{"formula": "LaAlN2", "sg": "P21/c", "xc": "HSE06", "calculated minimum direct band gap [eV]": 3.73, "calculated band-gap energy (incl. SOC) [eV]": 3.58}
{"formula": "Sr2TeSe", "sg": "R-3m", "xc": "HSE06", "calculated E_gap [eV]": 2.51}
{"formula": "tetragonal Ba8Y4CuW3O24", "sg": "I4/mmm", "xc": "r2SCAN+U", "calculated E_gap [eV]": 1.47}
{"formula": "triclinic LiCu5Mg3Zn4Al4Se16", "sg": "P1", "xc": "HSE06", "calculated minimum direct band gap [eV]": 1.92}
{"formula": "triclinic BiCu15CdZn8Ge7S32", "sg": "P1", "xc": "r2SCANh", "remark": "with spin-orbit coupling", "decomposition energy (negative if stable) [meV atom⁻¹]": 26}
{"formula": "Re5Al8", "sg": "I4/mmm", "xc": "r²SCAN", "crystallographic density Dx [g cm⁻³]": 10.30, "decomposition energy (negative if stable) [meV atom⁻¹]": 155, "cohesive energy Ec [eV atom⁻¹]": 5.32, "electronic DOS g(EF) [per eV per atom]": 0.52}
{"formula": "trigonal YTh5", "sg": "P-3m1", "xc": "LDA", "net spin moment [μB/atom]": 0.00}
{"formula": "monoclinic Cu2SiTeSe2(010) surface", "sg": "Cc", "xc": "r2SCAN+rVV10", "surface energy per unit area [J/m²]": 0.55}
{"formula": "tetragonal Sc2Hf4TaN8", "sg": "I4/mmm", "xc": "r²SCAN", "G-modulus [GPa]": 175, "Young modulus [GPa]": 421}
{"formula": "orthorhombic Ba2Sc2O5(110) surface", "sg": "Pbam", "xc": "r²SCAN", "surface energy per unit area [J/m²]": 0.83}
{"formula": "CuZn2Al3O8", "sg": "R-3m", "xc": "r²SCAN", "site magnetic moment (max.) [μB]": 0.99, "net magnetization [T]": 0.00, "energy advantage of parallel spin alignment over the best alternative arrangement [meV per magnetic atom]": -46}
{"formula": "trigonal Co2NiGa3", "sg": "P-3m1", "xc": "r²SCAN", "net spin moment [μB/atom]": 0.31}
{"formula": "BiAsTe3", "sg": "P21/m", "xc": "r2SCAN+rVV10", "G-modulus [GPa]": 14, "Young modulus [GPa]": 37}
{"formula": "Cu3TiNb3O11", "sg": "R-3c", "xc": "r²SCAN", "calculated minimum direct band gap [eV]": 1.12}
{"formula": "NaSc5Ir4Ag2", "sg": "P4/nmm", "xc": "r²SCAN", "crystallographic density Dx [g cm⁻³]": 9.37, "decomposition energy (negative if stable) [meV atom⁻¹]": 23, "cohesive energy Ec [eV atom⁻¹]": 5.42, "electronic DOS g(EF) [per eV per atom]": 0.28}
{"formula": "rhombohedral In17N12", "sg": "R3m", "xc": "a learned potential, on slabs that it relaxed and DFT didn't", "area-weighted surface energy of the Wulff shape (MLIP-relaxed slabs, no DFT relaxation) [J/m²]": 0.84, "surface area share of the dominant form in the equilibrium morphology (slabs relaxed by ML potential, not DFT) [%]": 58, "flatness of the Wulff construction from slabs optimized with a machine-learned interatomic potential and not with DFT": 2.55, "elongation of the equilibrium crystal shape from slabs relaxed with a machine-learned potential rather than DFT": 1, "Wulff particle sphericity Ψ (surface slabs relaxed by a machine-learning force field, not DFT)": 0.77}
{"formula": "Ta4WSi3", "sg": "I4/mcm", "xc": "r²SCAN", "G-modulus [GPa]": 131, "Young modulus [GPa]": 332}
{"formula": "Ti3BO", "sg": "Cmcm", "case": "(023) surface", "xc": "r²SCAN", "workfunction [eV]": 4.09}
{"formula": "monoclinic ordered KBaNbTe0.125S3.875", "sg": "Pm", "xc": "HSEsol", "E_f [eV atom⁻¹]": -1.57}
{"formula": "chalcopyrite MgSiP2", "sg": "I-42d", "case": "H_{i} center", "xc": "r²SCAN", "lattice volume expansion due to a single hydrogen interstitial [Å^3]": 0.4}
{"formula": "Mg8Ni7ZnBi8", "sg": "F-43m", "case": "(111) surface", "xc": "RPBE", "remark": "relaxed again to a volume 8% larger than its try's", "E_ads(H) from RPBE [eV]": -0.44}
{"formula": "CuFeS2", "sg": "I-42d", "case": "(100) surface", "xc": "r²SCAN", "workfunction [eV]": 6.02}
{"formula": "triclinic Te3SO12", "sg": "P-1", "xc": "r2SCAN+D4", "bulk elastic modulus [GPa]": 54}
{"formula": "As2O5", "sg": "P21/c", "xc": "HSE06", "calculated minimum direct band gap [eV]": 3.31, "calculated band-gap energy (incl. SOC) [eV]": 3.28, "crystallographic density Dx [g cm⁻³]": 4.76, "decomposition energy (negative if stable) [meV atom⁻¹]": 64, "expt.": "As2O5 (amorphous): density = 4.32 g/cm³ (298 K)"}